## O vacancy near the interface between amorphous Al2O3 and bixbyite In2O3(001), Al2O3 on top, 3.0 Å into the amorphous Al2O3 from interface 1, at a site bonded to 3 Al
DFT-HSE06 results
remark: one site in one model; one charge is only metastable; this method missed its lab check; includes rebonding
vertical level above valence band of bixbyite In2O3 (charge 0 to +1): 1.23 eV
lattice relaxation energy following the vertical 0 → +1 transition: 1.57 eV
ΔQ (+1/0): 3.3 amu^½ Å